Relaxed structures from a DFT study of Mg on Al's site at the Al core of the 30° Shockley partial in AlP (F-43m)

They can include metastable forms and reference structures, such as a clean host or a free molecule. Learned potentials proposed many of the starting structures, and made any amorphous part.

The defect in the dipole's cell (Al287MgP288, net moment 1 μB), relaxed in r2SCAN:
576
Lattice="20.7067 -18.9869 0.9243 19.6401 18.9869 -0.847 0 0 15.4947" pbc="T T T"
P 12.067 9.077 -0.362
Al 27.745 9.885 -0.303
P 16.602 5.921 -0.198
P 23.324 5.916 -0.162
Al 18.841 6.705 -0.164
Al 25.55 6.712 -0.218
P 18.818 9.076 -0.183
P 25.522 9.077 -0.226
Al 14.32 9.858 -0.249
Al 21.056 9.865 -0.177
P 14.345 12.235 -0.23
Al 16.596 13.025 -0.157
Al 23.296 13.031 -0.175
P 21.162 2.755 -0.08
Al 23.386 3.548 -0.101
Al 16.661 3.552 -0.13
P 21.062 12.236 -0.148
P 16.657 15.4 -0.074
P 23.33 15.4 -0.104
Al 18.913 16.204 -0.051
Al 14.65 0.392 0.037
Al 21.283 0.387 0.042
P 12.476 -0.423 0.092
Al 25.949 -2.776 0.237
Al 12.52 -2.791 0.26
P 28.298 -6.711 0.376
Al 10.356 -6.029 0.447
P 30.575 -3.474 0.385
Al 30.542 -5.877 0.466
P 10.359 -3.707 0.456
P 8.104 -6.75 0.573
Al 5.915 -2.767 0.689
Al 32.882 -2.78 0.745
P 5.99 -0.393 0.841
Al 3.82 0.415 0.913
P 33.222 -0.463 1.037
P 39.807 -0.407 1.019
Al 37.594 0.394 1.071
Mg 31.05 0.594 1.068
P 4.09 2.78 1.154
Al 6.37 3.539 1.226
P 6.421 5.918 1.324
Al 33.339 3.653 1.372
P 33.375 6.005 1.434
Al 8.684 6.673 1.495
P 11.023 2.709 1.605
P 31.128 2.974 1.577
P 13.215 5.912 1.648
Al 28.886 6.77 1.605
P 28.872 9.124 1.619
Al 10.941 9.885 1.554
Al 13.258 3.535 1.719
P 26.674 5.937 1.716
Al 15.461 6.699 1.726
P 15.45 9.074 1.7
Al 24.403 9.862 1.719
P 24.398 12.226 1.748
P 17.797 2.759 1.828
P 24.507 2.756 1.842
Al 20.029 3.546 1.843
Al 26.715 3.57 1.766
P 19.967 5.915 1.78
Al 22.199 6.704 1.772
P 22.172 9.072 1.757
Al 17.694 9.861 1.751
P 17.712 12.235 1.78
Al 19.954 13.028 1.798
P 9.198 -0.577 1.918
P 20.007 15.401 1.876
Al 22.249 16.208 1.856
P 15.719 -0.398 2.017
P 22.427 -0.409 1.986
P 29.043 -0.418 2.008
Al 11.294 0.364 1.984
Al 17.936 0.393 1.98
Al 24.644 0.388 1.972
P 18.098 -16.217 2.108
Al 20.334 -15.417 2.077
P 20.33 -3.559 2.105
Al 15.84 -2.766 2.126
Al 22.562 -2.776 2.115
P 20.395 -13.044 2.157
Al 22.638 -12.258 2.169
Al 15.959 -12.216 2.207
P 15.951 -9.855 2.238
P 22.656 -9.884 2.199
Al 18.182 -9.076 2.197
Al 24.901 -9.105 2.244
P 18.156 -6.709 2.182
P 24.89 -6.731 2.219
Al 20.389 -5.927 2.17
P 13.624 -3.563 2.212
P 27.095 -3.578 2.206
Al 29.329 -2.744 2.25
Al 13.671 -5.93 2.258
Al 27.134 -5.947 2.29
P 29.409 -9.92 2.382
Al 11.47 -9.096 2.367
P 11.454 -6.74 2.398
P 31.665 -6.707 2.432
Al 9.215 -2.852 2.357
Al 6.984 -5.97 2.522
Al 33.927 -5.958 2.626
P 6.994 -3.617 2.586
P 33.979 -3.583 2.706
Al 7.252 0.383 2.743
Al 36.245 -2.784 2.789
P 2.755 -0.403 2.858
Al 0.547 0.402 2.909
P 36.435 -0.408 2.987
Al 34.233 0.425 2.994
P 7.524 2.731 3.166
P 34.401 2.788 3.282
Al 32.245 6.749 3.39
Al 9.812 3.449 3.474
Al 29.991 3.664 3.5
P 9.817 5.851 3.463
P 30.001 6.012 3.535
P 12.066 9.073 3.513
Al 12.061 6.682 3.562
P 25.526 9.085 3.647
Al 14.317 9.858 3.627
Al 27.751 9.891 3.567
P 14.34 12.239 3.649
P 14.409 2.749 3.694
P 27.821 2.784 3.714
Al 16.653 3.54 3.747
P 16.596 5.911 3.677
P 23.325 5.919 3.709
Al 18.837 6.699 3.71
Al 25.549 6.719 3.654
P 18.818 9.071 3.691
Al 21.056 9.862 3.697
P 21.067 12.235 3.726
Al 16.591 13.024 3.716
Al 23.302 13.03 3.699
P 21.162 2.755 3.79
Al 23.382 3.551 3.769
P 16.644 15.4 3.797
P 23.35 15.405 3.772
Al 18.897 16.202 3.821
P 19.085 -0.406 3.912
P 25.742 -0.413 3.946
Al 14.551 0.386 3.933
Al 21.297 0.388 3.905
Al 27.932 0.421 3.87
P 21.434 -16.211 4.009
Al 23.685 -15.417 4.021
Al 19.2 -2.773 4.032
P 12.312 -0.41 4.031
Al 16.994 -15.411 4.055
P 17.046 -13.038 4.133
P 23.752 -13.044 4.109
Al 19.282 -12.248 4.101
P 19.293 -9.876 4.132
Al 21.532 -9.092 4.132
P 21.514 -6.72 4.115
Al 17.032 -5.931 4.12
Al 23.754 -5.941 4.143
P 16.978 -3.564 4.057
P 23.7 -3.568 4.073
Al 12.492 -2.773 4.145
Al 25.939 -2.781 4.109
Al 26.005 -12.265 4.175
P 26.033 -9.886 4.195
Al 14.828 -9.087 4.186
P 14.806 -6.723 4.177
P 12.602 -9.886 4.272
Al 28.285 -9.105 4.297
P 28.291 -6.715 4.251
Al 10.319 -5.93 4.334
Al 30.536 -5.893 4.34
P 30.546 -3.489 4.25
P 8.099 -6.738 4.445
P 10.274 -3.548 4.356
Al 5.951 -2.789 4.558
Al 32.827 -2.784 4.625
P 6.154 -0.413 4.702
Al 3.925 0.399 4.785
P 33.072 -0.399 4.93
P 39.742 -0.407 4.891
Al 37.533 0.402 4.943
P 4.108 2.77 5.026
Al 6.377 3.545 5.09
P 6.424 5.922 5.194
Al 33.358 3.629 5.254
P 33.355 5.981 5.317
Al 31.078 0.642 5.394
Al 8.685 6.677 5.365
Al 10.942 9.887 5.427
P 10.982 2.676 5.498
P 31.109 2.931 5.454
P 13.203 5.893 5.524
Al 28.876 6.771 5.478
P 28.87 9.122 5.488
Al 13.242 3.511 5.6
Al 26.698 3.576 5.644
P 26.665 5.94 5.589
Al 15.453 6.688 5.599
Al 22.202 6.701 5.646
P 15.446 9.065 5.571
P 22.172 9.069 5.631
Al 17.692 9.856 5.623
Al 24.403 9.856 5.594
P 17.71 12.231 5.649
P 24.395 12.221 5.625
P 17.806 2.758 5.698
P 24.493 2.758 5.716
Al 20.037 3.545 5.717
P 19.97 5.913 5.653
Al 19.952 13.025 5.668
P 20.003 15.398 5.74
Al 22.241 16.209 5.72
P 15.757 -0.409 5.839
Al 17.965 0.392 5.83
P 22.399 -0.413 5.865
P 29.087 -0.4 5.853
Al 24.605 0.39 5.852
P 18.078 -16.213 5.983
Al 20.32 -15.414 5.952
P 20.388 -13.041 6.032
Al 22.631 -12.25 6.044
Al 20.384 -5.933 6.046
P 20.325 -3.564 5.983
Al 15.857 -2.776 5.986
Al 22.555 -2.78 5.991
Al 11.235 0.357 6.03
Al 15.947 -12.232 6.084
P 15.943 -9.868 6.117
P 22.655 -9.877 6.073
Al 18.176 -9.085 6.073
Al 24.902 -9.098 6.121
P 18.151 -6.717 6.06
P 24.895 -6.721 6.095
Al 13.684 -5.95 6.118
P 13.645 -3.585 6.053
P 27.105 -3.553 6.083
Al 29.356 -2.769 6.144
Al 11.474 -9.119 6.214
P 11.467 -6.768 6.215
Al 27.141 -5.934 6.166
P 29.41 -9.917 6.256
P 31.664 -6.705 6.306
Al 6.983 -5.987 6.404
Al 9.204 -2.899 6.396
Al 33.921 -5.937 6.497
P 6.979 -3.63 6.485
P 33.958 -3.55 6.581
Al 36.236 -2.783 6.662
P 2.744 -0.399 6.683
Al 0.537 0.405 6.744
Al 7.11 0.41 6.731
P 36.385 -0.405 6.86
Al 34.179 0.427 6.963
P 7.503 2.75 7.046
P 9.205 -0.589 7.076
P 34.385 2.788 7.181
P 9.812 5.864 7.337
Al 32.238 6.757 7.278
Al 9.804 3.469 7.363
Al 29.976 3.662 7.427
P 29.996 6.01 7.397
Al 12.06 6.686 7.436
P 12.066 9.077 7.386
Al 27.745 9.874 7.442
P 16.603 5.918 7.548
Al 25.547 6.71 7.538
P 25.521 9.074 7.524
Al 14.318 9.862 7.494
P 14.342 12.243 7.51
P 14.433 2.753 7.563
P 27.807 2.784 7.58
Al 16.668 3.55 7.616
P 23.323 5.915 7.587
Al 18.842 6.702 7.583
P 18.818 9.072 7.563
Al 21.055 9.86 7.57
P 21.058 12.23 7.599
Al 16.595 13.025 7.585
Al 23.291 13.02 7.572
P 23.312 15.39 7.643
P 21.164 2.753 7.669
Al 23.386 3.548 7.654
P 16.653 15.4 7.661
Al 18.905 16.205 7.69
P 12.534 -0.45 7.844
P 19.069 -0.403 7.796
P 25.734 -0.409 7.791
Al 14.696 0.396 7.776
Al 21.289 0.385 7.793
Al 27.923 0.427 7.753
P 21.432 -16.21 7.875
Al 16.983 -15.412 7.937
Al 23.685 -15.414 7.887
P 16.971 -3.561 7.935
P 23.7 -3.567 7.947
Al 19.196 -2.771 7.909
P 17.039 -13.04 8.01
P 23.751 -13.042 7.978
Al 26.006 -12.269 8.049
Al 19.276 -12.249 7.977
P 19.291 -9.878 8.007
Al 21.53 -9.092 8.008
P 21.514 -6.72 7.99
Al 17.027 -5.93 7.997
Al 23.754 -5.938 8.018
Al 12.56 -2.824 8.007
Al 25.936 -2.774 7.989
P 12.59 -9.871 8.149
P 26.033 -9.888 8.069
Al 14.822 -9.087 8.063
P 14.799 -6.721 8.056
P 28.292 -6.712 8.126
P 30.557 -3.488 8.137
Al 28.284 -9.103 8.17
Al 10.366 -6.081 8.19
Al 30.538 -5.889 8.217
P 10.4 -3.758 8.194
P 8.105 -6.761 8.318
Al 5.891 -2.793 8.433
Al 32.83 -2.728 8.523
P 5.934 -0.412 8.583
P 39.772 -0.404 8.749
Al 3.778 0.427 8.666
Al 37.558 0.399 8.795
P 32.976 -0.357 8.859
P 4.088 2.784 8.902
Al 6.371 3.543 8.979
P 6.421 5.92 9.074
Al 33.312 3.624 9.152
P 33.353 5.98 9.195
Al 8.683 6.68 9.245
P 11.033 2.711 9.347
P 31.083 2.923 9.326
Al 10.942 9.89 9.303
P 9.258 -0.598 9.361
P 13.217 5.914 9.394
Al 28.882 6.768 9.356
P 15.451 9.074 9.441
P 28.872 9.121 9.364
Al 13.273 3.54 9.466
Al 26.725 3.561 9.544
P 19.969 5.916 9.528
P 26.674 5.93 9.468
Al 15.465 6.7 9.471
Al 22.201 6.705 9.522
P 22.174 9.073 9.505
Al 17.695 9.861 9.496
Al 24.405 9.863 9.469
P 17.711 12.234 9.522
P 24.401 12.229 9.495
Al 19.953 13.027 9.543
P 17.804 2.76 9.575
P 24.512 2.756 9.598
Al 20.035 3.547 9.594
P 20.002 15.399 9.616
Al 22.24 16.206 9.603
P 22.427 -0.409 9.741
P 28.999 -0.423 9.669
Al 11.37 0.377 9.701
Al 17.957 0.394 9.728
Al 24.644 0.389 9.734
Al 20.321 -15.414 9.822
P 15.745 -0.402 9.758
P 18.082 -16.216 9.852
P 20.388 -13.042 9.904
Al 22.632 -12.255 9.919
P 22.654 -9.881 9.947
Al 18.176 -9.083 9.947
P 18.154 -6.715 9.933
Al 20.387 -5.93 9.92
P 20.329 -3.561 9.856
Al 15.859 -2.771 9.872
Al 22.561 -2.776 9.868
Al 31.058 0.649 9.924
Al 15.942 -12.232 9.962
P 15.944 -9.867 9.99
Al 24.9 -9.1 9.995
P 24.891 -6.725 9.969
Al 13.683 -5.947 10.005
Al 27.135 -5.939 10.041
P 13.648 -3.58 9.96
P 27.092 -3.565 9.958
Al 29.33 -2.748 10.005
P 29.409 -9.914 10.13
Al 11.476 -9.116 10.116
P 11.467 -6.764 10.141
Al 9.237 -2.904 10.05
P 31.669 -6.702 10.181
Al 6.988 -5.971 10.267
P 7.003 -3.609 10.322
Al 33.929 -5.943 10.364
P 33.984 -3.565 10.436
Al 7.245 0.381 10.401
Al 36.256 -2.784 10.531
P 2.73 -0.405 10.597
Al 0.532 0.407 10.637
P 36.46 -0.414 10.715
Al 34.247 0.374 10.792
P 7.55 2.711 10.898
P 34.392 2.76 11.044
Al 9.835 3.458 11.226
P 9.821 5.856 11.205
Al 32.244 6.755 11.156
Al 30.036 3.689 11.312
P 29.998 6.034 11.282
Al 12.065 6.686 11.31
P 12.068 9.076 11.26
Al 27.75 9.897 11.312
P 14.419 2.756 11.44
P 16.6 5.917 11.423
Al 25.553 6.717 11.408
P 18.819 9.076 11.437
P 25.527 9.084 11.396
Al 14.32 9.858 11.367
Al 21.058 9.867 11.445
P 14.345 12.235 11.381
Al 23.305 13.036 11.446
P 21.167 2.757 11.541
P 27.863 2.764 11.468
Al 16.661 3.545 11.493
Al 23.39 3.551 11.525
P 23.327 5.92 11.459
Al 18.84 6.704 11.458
P 21.068 12.24 11.472
Al 16.594 13.023 11.461
P 16.654 15.396 11.538
P 23.355 15.409 11.513
Al 18.903 16.202 11.566
P 21.431 -16.207 11.749
P 12.342 -0.415 11.728
P 19.088 -0.403 11.669
P 25.766 -0.406 11.695
Al 14.571 0.392 11.658
Al 21.301 0.389 11.662
Al 27.987 0.386 11.656
Al 16.977 -15.417 11.805
Al 23.683 -15.413 11.769
Al 19.277 -12.249 11.85
P 16.98 -3.561 11.812
P 23.704 -3.564 11.824
Al 19.202 -2.77 11.784
P 17.042 -13.042 11.882
P 23.753 -13.04 11.855
Al 26.006 -12.263 11.926
P 19.292 -9.876 11.881
P 26.036 -9.882 11.942
Al 14.829 -9.084 11.939
Al 21.531 -9.09 11.882
P 14.808 -6.721 11.933
P 21.515 -6.717 11.865
Al 17.033 -5.928 11.872
Al 23.756 -5.936 11.894
Al 12.502 -2.781 11.877
Al 25.942 -2.771 11.868
P 12.604 -9.88 12.029
Al 28.288 -9.096 12.046
P 28.3 -6.704 11.998
P 30.575 -3.46 11.996
Al 10.323 -5.934 12.06
Al 30.545 -5.869 12.087
P 10.284 -3.554 12.058
P 8.1 -6.731 12.19
Al 5.957 -2.778 12.304
Al 32.876 -2.759 12.38
P 6.17 -0.404 12.392
Al 3.932 0.397 12.503
Al 31.149 0.658 12.53
P 39.777 -0.41 12.629
Al 37.579 0.404 12.668
P 33.218 -0.43 12.763
P 4.114 2.768 12.765
Al 6.39 3.526 12.836
P 6.43 5.909 12.934
Al 33.352 3.627 13.017
P 33.367 5.986 13.07
Al 8.688 6.674 13.114
P 11.009 2.705 13.233
P 31.139 2.915 13.231
Al 28.874 6.791 13.223
P 28.867 9.141 13.235
Al 10.941 9.891 13.174
Al 13.254 3.528 13.348
P 13.212 5.907 13.271
P 26.673 5.931 13.337
Al 15.46 6.698 13.346
P 15.449 9.074 13.317
Al 24.405 9.863 13.341
P 17.804 2.761 13.447
Al 26.731 3.559 13.395
P 19.97 5.917 13.401
Al 22.202 6.705 13.394
P 22.174 9.073 13.378
Al 17.694 9.862 13.371
P 17.712 12.236 13.398
P 24.399 12.228 13.371
Al 19.955 13.031 13.416
P 24.513 2.759 13.466
Al 20.035 3.548 13.465
P 20.01 15.404 13.489
Al 22.252 16.212 13.469
P 15.736 -0.4 13.592
P 22.413 -0.409 13.618
P 29.23 -0.338 13.622
Al 17.95 0.394 13.581
Al 24.626 0.391 13.6
P 18.088 -16.21 13.721
Al 20.324 -15.411 13.695
P 20.327 -3.56 13.734
Al 15.844 -2.767 13.734
Al 22.559 -2.776 13.741
Al 11.234 0.368 13.685
P 20.394 -13.038 13.777
Al 15.952 -12.226 13.836
Al 22.635 -12.247 13.792
P 22.66 -9.873 13.82
Al 18.179 -9.079 13.823
P 18.153 -6.711 13.811
P 24.905 -6.713 13.842
Al 20.386 -5.929 13.796
P 13.63 -3.569 13.808
P 27.131 -3.536 13.828
P 15.948 -9.861 13.869
Al 24.907 -9.091 13.869
Al 13.676 -5.934 13.867
Al 27.152 -5.918 13.913
Al 29.38 -2.705 13.881
P 29.411 -9.918 14.001
Al 11.47 -9.095 13.964
P 11.457 -6.741 13.965
P 31.667 -6.702 14.051
Al 9.216 -2.854 14.09
Al 6.985 -5.969 14.153
Al 33.934 -5.962 14.238
P 6.991 -3.615 14.226
P 33.996 -3.595 14.311
Al 36.26 -2.786 14.409
P 2.771 -0.397 14.423
Al 7.173 0.395 14.442
P 9.257 -0.565 14.466
Al 0.558 0.403 14.493
P 36.523 -0.42 14.6
Al 34.335 0.396 14.681
P 7.512 2.744 14.792
P 34.423 2.776 14.922
Al 32.242 6.777 15.018
Al 9.81 3.457 15.106
P 9.815 5.858 15.083
P 29.998 6.041 15.135
Al 30.019 3.695 15.172
Al 12.06 6.686 15.183
P 14.428 2.756 15.313
P 27.846 2.779 15.337
P 19.059 -0.399 15.545
P 25.765 -0.41 15.539
Al 27.968 0.405 15.516
P 21.438 -16.21 15.618
Al 23.692 -15.419 15.632
Al 17 -15.409 15.682
P 23.757 -13.045 15.722
Al 19.286 -12.246 15.723
P 21.519 -6.717 15.736
Al 17.023 -5.921 15.745
P 16.962 -3.552 15.684
P 23.709 -3.564 15.692
Al 19.189 -2.767 15.656
P 17.055 -13.036 15.756
Al 26.013 -12.274 15.791
P 19.298 -9.874 15.754
P 26.037 -9.891 15.813
Al 14.822 -9.072 15.81
Al 21.535 -9.089 15.755
P 14.793 -6.706 15.805
Al 23.759 -5.936 15.763
P 12.589 -9.849 15.897
Al 28.288 -9.103 15.916
